Relaxed structures from a DFT study of interstitial C near the interface of Al2O3 on 4H-SiC(0001)

They can include metastable forms and reference structures, such as a clean host or a free molecule. Learned potentials proposed many of the starting structures, and made any amorphous part.

A periodic cell (Al50C76H4O81Si75, charge +2), relaxed in r2SCAN:
286
Lattice="11.0974 0 0 -0.4268 11.0892 0 0.2194 0.2714 24.2736" pbc="T T T"
C 8.171 0.769 0.113
C 4.274 4.347 0.062
C 6.538 6.639 0.125
C 10.326 3.057 0.211
C 7.316 3.716 0.187
C 0.432 8.187 0.2
C 5.578 9.597 0.164
C 0.053 0.067 0.286
C 5.168 1.468 0.294
C 3.439 7.469 0.256
C 8.667 8.891 0.262
C 2.582 10.44 0.276
C 2.21 2.307 0.361
C 1.293 5.21 0.357
C 9.475 5.958 0.408
Si 4.783 6.094 0.38
Si 6.484 0.232 0.787
Si 8.609 2.49 0.772
Si 5.618 3.211 0.785
Si 7.756 5.414 0.847
Si 1.688 6.989 0.847
Si 6.88 8.386 0.764
Si 8.994 10.662 0.846
Si 0.452 1.816 0.875
Si 3.924 9.183 0.886
Si 0.864 9.874 0.877
Si 3.483 1.044 0.969
Si 2.632 4.035 0.964
Si 10.708 4.713 1.035
Si 9.907 7.681 0.978
C 5.045 5.855 2.239
C 6.459 0.267 2.718
C 8.597 2.501 2.716
C 5.598 3.193 2.719
C 6.872 8.418 2.716
C 3.45 1.071 2.818
C 0.483 1.791 2.773
C 2.621 4.036 2.833
C 7.771 5.453 2.756
C 1.687 6.984 2.774
C 9.844 7.702 2.837
C 3.849 9.251 2.775
C 0.893 9.921 2.776
C 9.014 10.655 2.75
C 10.724 4.73 2.873
C 4.405 6.562 3.069
Si 1.739 0.551 3.424
Si 9.864 1.287 3.398
Si 6.907 1.973 3.366
Si 3.897 2.782 3.447
Si 9.026 4.2 3.432
Si 6.197 4.789 3.414
Si 8.139 7.197 3.423
Si 2.149 8.708 3.434
Si 10.282 9.434 3.425
Si 7.323 10.16 3.384
Si 4.319 10.954 3.422
Si 0.895 3.485 3.462
Si -0.003 6.478 3.472
Si 5.193 8.212 3.509
Si 2.778 5.728 3.559
C 1.747 0.552 5.309
C 9.86 1.296 5.295
C 6.872 2.023 5.271
C 3.887 2.779 5.322
C 0.901 3.503 5.335
C 8.996 4.24 5.313
C 6.006 4.991 5.259
C 0.035 6.47 5.343
C 8.139 7.207 5.308
C 5.172 7.987 5.346
C 2.175 8.685 5.321
C 10.285 9.434 5.309
C 7.302 10.159 5.283
C 4.311 10.913 5.306
C 2.994 5.731 5.38
Si 6.45 0.301 5.932
Si 3.451 1.047 5.946
Si 8.572 2.515 5.94
Si 5.597 3.252 5.937
Si 7.729 5.485 5.941
Si 4.735 6.232 5.942
Si 9.851 7.712 5.95
Si 9.006 10.664 5.936
Si 0.466 1.775 5.952
Si 2.596 3.983 5.986
Si 10.708 4.736 5.962
Si 1.723 6.982 5.997
Si 6.892 8.454 5.969
Si 3.866 9.206 5.974
Si 0.89 9.921 5.952
C 6.439 0.3 7.807
C 3.455 1.048 7.819
C 0.473 1.779 7.827
C 8.565 2.521 7.819
C 5.605 3.274 7.809
C 2.606 3.999 7.848
C 10.71 4.737 7.833
C 7.725 5.487 7.809
C 4.743 6.225 7.815
C 9.855 7.711 7.817
C 6.87 8.443 7.834
C 3.878 9.184 7.845
C 0.899 9.909 7.828
C 9 10.663 7.813
C 1.745 6.957 7.856
Si 5.169 1.542 8.442
Si 8.135 0.793 8.456
Si 2.182 2.273 8.475
Si 10.276 3.003 8.454
Si 7.307 3.778 8.472
Si 4.321 4.497 8.462
Si 1.318 5.225 8.485
Si 9.432 5.99 8.461
Si 6.454 6.712 8.477
Si 3.457 7.454 8.479
Si 0.461 8.187 8.48
Si 8.575 8.94 8.468
Si 5.591 9.671 8.485
Si 2.597 10.421 8.48
Si 10.714 11.138 8.456
C 8.114 0.787 10.344
C 5.17 1.556 10.306
C 10.265 2.99 10.328
C 4.322 4.493 10.347
C 9.448 6.004 10.325
C 8.568 8.944 10.335
C 10.721 11.122 10.332
C 2.191 2.281 10.373
C 7.314 3.801 10.377
C 1.321 5.208 10.377
C 6.458 6.707 10.353
C 3.451 7.445 10.366
C 0.475 8.169 10.362
C 5.58 9.661 10.379
C 2.602 10.427 10.373
Si 0.467 1.766 10.924
Si 8.548 2.509 10.914
Si 5.615 3.27 10.942
Si 8.991 10.662 10.93
Si 6.401 0.301 10.994
Si 3.483 1.067 10.977
Si 2.618 4.005 10.966
Si 10.682 4.731 10.958
Si 4.758 6.222 10.969
Si 1.744 6.923 10.984
Si 9.85 7.725 10.981
Si 6.867 8.429 11.016
Si 3.873 9.169 10.977
Si 0.899 9.888 10.973
Si 7.778 5.544 11.05
H 0.498 1.721 12.397
O 10.578 4.674 12.537
H 4.728 6.194 12.458
O 6.181 0.355 12.621
O 3.629 1.151 12.647
O 8.429 2.456 12.569
O 5.599 3.197 12.607
O 2.768 4.017 12.64
O 1.828 6.874 12.641
O 9.744 7.898 12.628
O 6.901 8.293 12.611
O 3.757 9.257 12.624
O 0.885 9.689 12.613
O 9.072 10.744 12.559
O 7.993 5.711 12.675
Al 4.253 10.831 13.49
Al 3.997 2.897 13.584
Al 8.11 7.438 13.569
Al 9.355 4.113 13.672
Al 2.005 8.484 13.692
Al 10.176 9.438 13.708
Al 9.575 1.052 13.77
Al 6.902 2.365 13.761
Al 2.556 5.432 13.939
O 10.331 2.631 14.139
O 10.504 11.131 14.413
O 7.968 1.034 14.608
O 5.143 1.945 14.638
O 7.737 3.773 14.598
O 8.694 8.928 14.617
O 2.716 10.153 14.606
O 3.937 4.4 14.73
O 2.883 7.094 14.73
O 0.468 8.732 14.776
O 2.061 1.721 14.863
Al 1.12 11.096 14.866
O 1.266 4.571 14.959
O 9.76 5.249 15.048
Al 0.715 2.826 15.053
O 5.158 10.46 15.136
O 7.618 6.833 15.242
Al 7.935 5.146 15.724
Al 6.695 11.174 15.772
Al 0.135 5.51 15.973
Al 3.831 9.616 16.064
Al 4.751 1.376 16.249
Al 8.153 8.39 16.215
Al 4.451 4.405 16.412
Al 2.854 7.166 16.487
O 10.971 2.392 16.628
O 0.991 6.888 16.648
Al 0.389 8.616 16.595
O 0.609 10.689 16.605
O 6.241 4.398 16.755
O 4.546 8.006 16.808
O 6.41 1.373 16.892
O 2.324 8.885 16.856
O 7.374 10.013 16.898
O 3.482 11.122 17.033
O 4.068 2.782 17.126
O 9.715 8.464 17.136
O 8.882 5.052 17.309
O 3.268 5.541 17.265
Al 0.245 0.943 17.546
O 0.339 4.705 17.628
Al 6.864 2.947 17.659
Al 10.037 3.567 17.736
O 7.315 7.449 17.715
Al 1.928 10.449 17.855
O 8.536 2.606 18.067
Al 5.647 7.775 18.173
Al 8.67 6.475 18.336
O 1.848 1.114 18.379
Al 1.876 5.176 18.384
O 9.678 11.218 18.543
Al 3.291 2.123 18.562
O 0.586 9.081 18.61
Al 7.124 10.311 18.672
Al 9.904 9.079 18.938
O 5.555 9.467 18.887
O 10.625 2.624 19.234
O 2.391 3.566 19.191
O 6.183 3.44 19.337
O 4.615 1.178 19.449
Al 9.161 1.46 19.383
O 9.85 7.242 19.395
O 2.693 10.002 19.36
O 5.384 6.438 19.476
O 7.37 0.806 19.561
O 8.207 9.316 19.602
Al 4.313 10.467 19.642
O 1.695 6.437 19.665
O 8.166 5.502 19.75
Al 1.784 8.412 19.808
Al 6.506 5.094 19.892
Al 1.024 2.824 20.077
Al 5.956 2.009 20.404
O 3.388 8.113 20.587
Al 9.468 6.281 20.882
O 1.512 1.351 21.027
Al 4.436 6.859 20.979
O 10.223 9.689 20.98
O 9.618 1.151 21.197
O 0.702 4.165 21.175
Al 1.509 5.81 21.395
Al 8.529 9.197 21.384
O 4.515 10.321 21.418
Al 11.159 0.263 21.478
O 1.377 9.069 21.505
O 4.41 2.508 21.576
O 3.431 5.458 21.574
O 6.475 5.136 21.744
O 11.034 6.831 21.728
O 8.32 7.409 21.654
O 7.203 2.324 21.786
O 5.711 7.848 21.843
O 9.265 4.683 22.009
Al 3.032 9.324 21.998
O 7.268 10.344 21.965
Al 2.976 1.399 22.099
Al 8.258 0.93 22.36
Al 7.674 3.94 22.477
Al 3.897 3.997 22.522
Al 6.935 6.776 22.459
Al -0.012 8.529 22.492
Al 5.75 9.581 22.456
Al 10.86 4.179 22.707
O 2.761 10.936 23.035
O 0.395 0.341 23.139
O 3.497 8.066 23.127
O 9.351 9.129 23.128
O 2.58 2.776 23.159
O 1.243 5.24 23.208
H 5.352 1.719 23.473
H 9.77 6.285 23.595

A periodic cell (Al50C76H4O81Si75, charge +2), relaxed in r2SCAN:
286
Lattice="11.0974 0 0 -0.4268 11.0892 0 0.2194 0.2714 24.2736" pbc="T T T"
C 8.168 0.782 0.114
C 4.273 4.439 0.142
C 6.52 6.651 0.146
C 3.372 7.541 0.124
C 10.316 3.065 0.214
C 7.305 3.728 0.203
C 0.419 8.192 0.205
C 8.674 8.904 0.242
C 5.575 9.617 0.154
C 2.57 10.478 0.241
C 0.051 0.077 0.278
C 5.163 1.511 0.309
C 2.208 2.336 0.364
C 1.273 5.224 0.367
C 9.442 5.962 0.435
Si 4.72 6.238 0.36
Si 6.898 8.406 0.742
Si 6.479 0.256 0.785
Si 8.6 2.499 0.781
Si 5.61 3.259 0.822
Si 1.682 6.998 0.835
Si 3.901 9.214 0.835
Si 8.995 10.672 0.84
Si 0.449 1.825 0.867
Si 7.718 5.417 0.886
Si 0.862 9.881 0.867
Si 3.476 1.064 0.963
Si 2.619 4.054 0.983
Si 10.689 4.718 1.044
Si 9.9 7.683 0.979
C 4.798 6.671 2.205
C 6.462 0.261 2.716
C 8.594 2.495 2.726
C 5.595 3.197 2.75
C 6.935 8.434 2.686
C 3.852 9.231 2.738
C 9.027 10.647 2.745
C 3.452 1.043 2.814
C 0.479 1.767 2.769
C 2.59 3.966 2.842
C 7.711 5.439 2.794
C 1.758 6.936 2.773
C 9.866 7.681 2.839
C 0.907 9.895 2.768
C 10.713 4.716 2.881
C 4.656 5.776 3.089
Si 1.742 0.526 3.422
Si 9.864 1.276 3.4
Si 6.905 1.965 3.374
Si 9.007 4.199 3.443
Si 8.156 7.174 3.426
Si 5.233 8.181 3.379
Si 2.171 8.672 3.423
Si 10.293 9.416 3.422
Si 7.337 10.165 3.381
Si 4.324 10.927 3.412
Si 3.896 2.744 3.457
Si 0.87 3.455 3.471
Si 6.169 4.761 3.549
Si 0.033 6.458 3.468
Si 2.818 5.636 3.566
C 5.168 7.918 5.242
C 1.752 0.528 5.309
C 9.863 1.272 5.298
C 6.878 1.993 5.282
C 3.896 2.749 5.334
C 0.903 3.475 5.342
C 9.006 4.216 5.327
C 0.049 6.446 5.342
C 8.15 7.178 5.31
C 2.18 8.658 5.31
C 10.292 9.412 5.307
C 7.305 10.131 5.277
C 4.318 10.879 5.296
C 6.046 4.936 5.374
C 3.003 5.701 5.387
Si 6.455 0.271 5.931
Si 3.458 1.014 5.948
Si 8.579 2.491 5.948
Si 4.747 6.194 5.948
Si 9.861 7.689 5.948
Si 6.885 8.415 5.936
Si 3.881 9.159 5.939
Si 0.899 9.895 5.948
Si 9.01 10.638 5.935
Si 0.47 1.749 5.957
Si 5.607 3.205 5.978
Si 2.601 3.953 5.992
Si 10.717 4.713 5.968
Si 7.756 5.458 5.981
Si 1.734 6.955 5.996
C 6.443 0.272 7.808
C 3.462 1.019 7.821
C 0.478 1.754 7.832
C 8.571 2.497 7.828
C 5.61 3.238 7.84
C 10.718 4.715 7.84
C 7.743 5.466 7.839
C 4.748 6.205 7.821
C 9.862 7.687 7.817
C 6.866 8.413 7.812
C 3.889 9.151 7.821
C 0.906 9.884 7.825
C 9.003 10.638 7.811
C 2.613 3.973 7.853
C 1.753 6.934 7.856
Si 8.139 0.768 8.459
Si 5.173 1.509 8.456
Si 2.188 2.245 8.479
Si 10.283 2.98 8.461
Si 7.316 3.753 8.488
Si 4.326 4.472 8.469
Si 1.326 5.202 8.489
Si 9.445 5.97 8.476
Si 6.461 6.689 8.482
Si 3.463 7.431 8.479
Si 0.467 8.163 8.48
Si 8.575 8.914 8.458
Si 5.594 9.641 8.477
Si 2.607 10.39 8.472
Si 10.719 11.112 8.456
C 8.116 0.766 10.347
C 5.174 1.531 10.317
C 10.27 2.971 10.337
C 9.458 5.987 10.335
C 8.569 8.922 10.329
C 10.725 11.1 10.332
C 2.196 2.259 10.377
C 7.32 3.781 10.39
C 4.327 4.472 10.353
C 1.329 5.188 10.38
C 6.464 6.686 10.359
C 3.455 7.425 10.368
C 0.48 8.148 10.363
C 5.582 9.635 10.373
C 2.609 10.403 10.368
Si 0.472 1.743 10.928
Si 8.551 2.487 10.921
Si 5.619 3.249 10.949
Si 8.993 10.642 10.93
Si 6.403 0.274 10.999
Si 3.487 1.045 10.983
Si 2.622 3.985 10.972
Si 10.692 4.714 10.964
Si 4.762 6.202 10.973
Si 1.749 6.904 10.987
Si 9.855 7.709 10.985
Si 6.87 8.408 11.015
Si 3.875 9.147 10.98
Si 0.905 9.867 10.971
Si 7.787 5.526 11.058
H 0.501 1.696 12.4
O 10.593 4.672 12.545
H 4.731 6.178 12.463
O 6.177 0.314 12.622
O 8.427 2.435 12.575
O 5.6 3.186 12.613
O 2.766 4.005 12.645
O 1.833 6.859 12.646
O 9.747 7.895 12.632
O 6.905 8.278 12.61
O 3.749 9.239 12.629
O 0.889 9.677 12.612
O 9.073 10.736 12.559
O 3.63 1.133 12.654
O 8.01 5.695 12.684
Al 4.25 10.813 13.493
Al 3.992 2.895 13.594
Al 8.118 7.439 13.575
Al 9.357 4.136 13.678
Al 2.005 8.486 13.696
Al 10.178 9.444 13.71
Al 9.57 1.062 13.761
Al 6.906 2.382 13.778
Al 2.555 5.441 13.938
O 10.328 2.643 14.136
O 10.507 11.144 14.403
O 7.965 1.043 14.613
O 7.743 3.786 14.605
O 8.698 8.931 14.62
O 2.714 10.161 14.613
O 5.147 1.96 14.65
O 3.935 4.413 14.73
O 2.878 7.107 14.736
O 0.467 8.741 14.786
O 2.062 1.741 14.858
Al 1.12 11.113 14.866
Al 0.711 2.844 15.049
O 1.265 4.588 14.963
O 9.761 5.267 15.056
O 5.154 10.468 15.144
O 7.613 6.843 15.246
Al 7.93 5.161 15.735
Al 6.689 11.189 15.776
Al 0.138 5.529 15.978
Al 3.828 9.633 16.077
Al 8.146 8.403 16.218
Al 4.749 1.397 16.259
Al 4.449 4.427 16.413
Al 2.855 7.186 16.493
O 10.962 2.419 16.624
Al 0.383 8.634 16.607
O 0.605 10.716 16.604
O 0.994 6.907 16.662
O 6.24 4.414 16.753
O 4.543 8.022 16.811
O 6.406 1.388 16.902
O 2.326 8.907 16.879
O 7.375 10.031 16.898
O 3.482 11.141 17.047
O 4.063 2.806 17.129
O 9.705 8.473 17.145
O 8.878 5.079 17.319
O 3.267 5.562 17.272
Al 0.234 0.972 17.542
O 0.336 4.728 17.634
Al 6.858 2.968 17.666
Al 10.031 3.593 17.735
O 7.302 7.467 17.719
Al 1.917 10.487 17.86
O 8.531 2.63 18.064
Al 5.638 7.802 18.184
Al 8.664 6.505 18.345
O 1.837 1.157 18.37
Al 1.87 5.208 18.39
O 9.668 11.243 18.54
Al 3.279 2.163 18.566
O 0.575 9.103 18.596
Al 7.116 10.341 18.669
Al 9.894 9.111 18.949
O 5.54 9.507 18.87
O 10.617 2.649 19.231
O 2.384 3.603 19.2
O 6.182 3.471 19.341
Al 9.154 1.487 19.384
O 9.839 7.272 19.413
O 2.653 10.089 19.395
O 4.603 1.227 19.46
O 5.379 6.472 19.498
O 7.366 0.835 19.564
O 8.186 9.334 19.599
Al 4.299 10.511 19.62
O 1.684 6.462 19.68
O 8.156 5.53 19.76
Al 1.769 8.431 19.784
Al 6.495 5.124 19.905
Al 1.012 2.86 20.078
Al 5.948 2.048 20.416
O 3.406 8.175 20.499
Al 9.448 6.304 20.896
O 1.509 1.396 21.032
Al 4.403 6.909 20.985
O 10.207 9.726 20.95
O 9.618 1.185 21.198
O 0.682 4.194 21.178
Al 1.491 5.834 21.412
Al 8.527 9.215 21.379
O 4.525 10.365 21.399
Al 11.157 0.289 21.468
O 1.352 9.077 21.469
O 4.424 2.576 21.59
O 3.419 5.506 21.601
O 11.013 6.845 21.746
O 8.287 7.43 21.661
O 7.2 2.345 21.794
O 6.457 5.149 21.759
O 5.67 7.868 21.891
Al 3.008 9.402 21.917
O 9.247 4.704 22.021
O 7.274 10.367 21.965
Al 2.985 1.466 22.087
Al 8.261 0.954 22.36
Al 5.748 9.619 22.443
Al 7.661 3.959 22.495
Al 6.91 6.789 22.477
Al -0.006 8.539 22.499
Al 3.923 4.065 22.566
Al 10.842 4.197 22.712
O 3.356 8.103 23.025
O 2.745 10.988 22.999
O 0.385 0.327 23.131
O 9.366 9.14 23.111
O 2.601 2.826 23.168
O 1.227 5.248 23.219
H 5.355 1.776 23.487
H 9.71 6.274 23.619

A periodic cell (Al50C76H4O81Si75, charge +2), relaxed in r2SCAN:
286
Lattice="11.0974 0 0 -0.4268 11.0892 0 0.2194 0.2714 24.2736" pbc="T T T"
C 4.253 4.346 0.041
C 8.162 0.767 0.113
C 6.5 6.626 0.128
C 3.364 7.51 0.076
C 10.312 3.05 0.21
C 7.303 3.713 0.195
Si 4.679 6.149 0.169
C 0.411 8.179 0.198
C 5.568 9.599 0.154
C 0.043 0.057 0.281
C 5.162 1.486 0.31
C 8.654 8.882 0.255
C 2.571 10.445 0.25
C 2.197 2.304 0.357
C 1.271 5.204 0.359
C 9.437 5.949 0.429
Si 6.475 0.237 0.79
Si 8.596 2.486 0.779
Si 5.607 3.237 0.806
Si 1.675 6.982 0.822
Si 6.868 8.381 0.759
Si 3.91 9.171 0.849
Si 8.985 10.654 0.844
Si 0.441 1.807 0.872
Si 7.713 5.403 0.879
Si 0.859 9.865 0.868
Si 3.476 1.04 0.961
Si 2.616 4.027 0.964
Si 10.685 4.705 1.04
Si 9.893 7.671 0.981
C 4.649 6.213 1.931
C 6.46 0.264 2.718
C 8.593 2.495 2.721
C 5.591 3.252 2.744
C 6.894 8.406 2.712
C 9.021 10.641 2.749
C 3.462 1.036 2.813
C 0.484 1.772 2.771
C 2.622 4.001 2.832
C 7.721 5.447 2.788
C 1.755 6.942 2.763
C 9.867 7.682 2.84
C 3.883 9.163 2.757
C 0.914 9.894 2.768
C 10.717 4.715 2.876
C 4.772 6.202 3.174
Si 1.747 0.529 3.42
Si 9.864 1.275 3.398
Si 6.894 1.985 3.368
Si 3.906 2.756 3.449
Si 9.009 4.199 3.438
Si 8.159 7.18 3.429
Si 2.177 8.67 3.425
Si 10.296 9.417 3.422
Si 7.326 10.15 3.383
Si 4.329 10.899 3.409
Si 0.894 3.469 3.461
Si 6.155 4.833 3.533
Si 2.868 5.683 3.541
Si 0.037 6.457 3.463
Si 5.232 8.111 3.495
C 1.756 0.532 5.307
C 9.867 1.279 5.296
C 6.879 2.003 5.278
C 3.901 2.755 5.327
C 0.913 3.484 5.335
C 9.009 4.223 5.323
C 0.057 6.452 5.339
C 8.154 7.187 5.316
C 5.183 7.954 5.345
C 2.188 8.664 5.315
C 10.297 9.417 5.307
C 7.311 10.139 5.283
C 4.32 10.883 5.298
C 6.041 4.951 5.368
C 3.023 5.712 5.375
Si 6.458 0.278 5.929
Si 3.462 1.022 5.944
Si 8.581 2.497 5.943
Si 9.868 7.694 5.949
Si 0.904 9.9 5.949
Si 9.016 10.645 5.934
Si 0.476 1.757 5.951
Si 5.609 3.217 5.971
Si 2.611 3.963 5.983
Si 10.723 4.719 5.962
Si 7.757 5.466 5.976
Si 4.754 6.208 5.981
Si 1.744 6.96 5.991
Si 6.903 8.432 5.97
Si 3.88 9.178 5.971
C 6.447 0.279 7.809
C 3.466 1.026 7.82
C 0.483 1.761 7.827
C 8.574 2.503 7.824
C 5.613 3.246 7.837
C 2.619 3.982 7.848
C 10.723 4.721 7.836
C 7.745 5.472 7.837
C 4.753 6.209 7.843
C 9.869 7.693 7.818
C 6.88 8.422 7.838
C 3.888 9.163 7.845
C 0.911 9.891 7.826
C 9.009 10.645 7.813
C 1.761 6.939 7.855
Si 8.143 0.774 8.458
Si 5.177 1.517 8.454
Si 2.193 2.254 8.474
Si 10.287 2.986 8.457
Si 7.319 3.759 8.485
Si 4.33 4.476 8.476
Si 1.332 5.208 8.486
Si 9.45 5.975 8.473
Si 6.468 6.695 8.493
Si 3.466 7.438 8.491
Si 0.474 8.169 8.479
Si 8.587 8.921 8.468
Si 5.6 9.65 8.489
Si 2.608 10.401 8.481
Si 10.725 11.12 8.454
C 8.12 0.77 10.347
C 5.178 1.536 10.317
C 10.274 2.976 10.333
C 9.462 5.992 10.334
C 8.578 8.928 10.337
C 10.729 11.106 10.332
C 2.2 2.266 10.374
C 7.324 3.785 10.388
C 4.33 4.476 10.358
C 1.333 5.194 10.377
C 6.469 6.69 10.368
C 3.46 7.431 10.378
C 0.485 8.154 10.364
C 5.587 9.642 10.384
C 2.611 10.412 10.376
Si 0.476 1.75 10.925
Si 8.556 2.491 10.918
Si 5.623 3.254 10.948
Si 8.999 10.648 10.931
Si 6.408 0.282 11.002
Si 3.49 1.052 10.983
Si 2.624 3.99 10.971
Si 10.696 4.717 10.961
Si 4.766 6.206 10.98
Si 1.752 6.908 10.989
Si 9.862 7.713 10.987
Si 6.877 8.413 11.021
Si 3.879 9.154 10.986
Si 0.907 9.874 10.974
Si 7.793 5.528 11.059
H 0.507 1.704 12.398
O 10.598 4.671 12.542
H 4.733 6.179 12.469
O 6.182 0.331 12.627
O 8.431 2.439 12.572
O 5.605 3.19 12.613
O 2.767 4.008 12.645
O 1.832 6.861 12.648
O 9.754 7.893 12.634
O 6.911 8.279 12.616
O 3.753 9.248 12.634
O 0.888 9.679 12.615
O 9.077 10.739 12.56
O 3.631 1.142 12.655
O 8.019 5.691 12.686
Al 4.251 10.824 13.495
Al 3.998 2.901 13.589
Al 8.124 7.436 13.575
Al 9.357 4.135 13.671
Al 2.005 8.486 13.697
Al 10.18 9.445 13.709
Al 9.573 1.063 13.763
Al 6.907 2.375 13.772
Al 2.553 5.44 13.936
O 10.329 2.643 14.134
O 10.505 11.142 14.409
O 7.968 1.04 14.613
O 5.146 1.957 14.647
O 7.742 3.78 14.603
O 8.702 8.928 14.619
O 2.713 10.159 14.618
O 3.937 4.415 14.728
O 2.876 7.105 14.737
O 0.469 8.742 14.788
O 2.06 1.733 14.867
Al 1.118 11.108 14.87
Al 0.711 2.839 15.049
O 1.266 4.583 14.964
O 9.76 5.267 15.049
O 5.15 10.473 15.148
O 7.613 6.84 15.244
Al 7.931 5.156 15.728
Al 6.69 11.187 15.774
Al 0.135 5.524 15.974
Al 3.825 9.628 16.076
Al 8.146 8.399 16.214
Al 4.747 1.387 16.254
Al 4.448 4.422 16.41
Al 2.852 7.18 16.493
O 10.955 2.411 16.621
Al 0.381 8.629 16.606
O 0.603 10.708 16.608
O 0.991 6.901 16.66
O 6.238 4.411 16.753
O 4.543 8.014 16.801
O 6.405 1.383 16.898
O 2.326 8.9 16.89
O 7.375 10.026 16.894
O 4.063 2.8 17.121
O 9.703 8.466 17.143
O 3.478 11.133 17.05
O 8.88 5.071 17.311
O 3.265 5.556 17.271
Al 0.229 0.965 17.541
O 0.333 4.718 17.63
Al 6.854 2.961 17.66
Al 10.026 3.585 17.731
O 7.305 7.462 17.715
Al 1.913 10.482 17.866
O 8.526 2.623 18.064
Al 5.638 7.791 18.172
Al 8.668 6.498 18.335
O 1.832 1.156 18.368
Al 1.867 5.195 18.385
O 9.666 11.234 18.541
Al 3.282 2.154 18.558
O 0.57 9.096 18.595
Al 7.115 10.33 18.664
Al 9.888 9.1 18.944
O 5.539 9.495 18.86
O 10.612 2.638 19.227
O 2.385 3.592 19.197
O 6.178 3.458 19.338
O 4.612 1.213 19.43
Al 9.148 1.478 19.382
O 9.84 7.262 19.406
O 2.64 10.095 19.41
O 5.383 6.456 19.481
O 7.362 0.823 19.559
O 8.185 9.328 19.598
Al 4.296 10.501 19.603
O 8.16 5.516 19.747
O 1.674 6.45 19.673
Al 1.761 8.412 19.773
Al 6.5 5.11 19.894
Al 1.012 2.84 20.066
Al 5.946 2.023 20.401
O 3.409 8.165 20.466
Al 9.447 6.29 20.886
O 1.489 1.369 21.023
Al 4.397 6.893 20.954
O 10.201 9.712 20.966
O 9.602 1.174 21.199
O 0.683 4.174 21.172
Al 1.476 5.822 21.403
Al 8.516 9.208 21.381
O 4.524 10.358 21.383
Al 11.138 0.28 21.473
O 1.346 9.043 21.457
O 4.386 2.527 21.563
O 3.41 5.494 21.583
O 8.286 7.422 21.642
O 6.466 5.141 21.745
O 11.003 6.828 21.743
O 7.181 2.33 21.792
O 5.655 7.843 21.887
Al 2.999 9.407 21.882
O 9.245 4.687 22.012
O 7.257 10.352 21.962
Al 2.956 1.424 22.086
Al 8.243 0.939 22.362
Al 5.731 9.603 22.443
Al 7.657 3.944 22.488
Al 3.871 4.007 22.509
Al 6.917 6.778 22.457
Al -0.019 8.528 22.493
Al 10.84 4.176 22.706
O 3.352 8.141 23.005
O 2.746 10.96 23.002
O 0.386 0.315 23.133
O 9.341 9.122 23.12
O 2.557 2.785 23.155
O 1.227 5.233 23.209
H 5.356 1.76 23.488
H 9.711 6.265 23.614
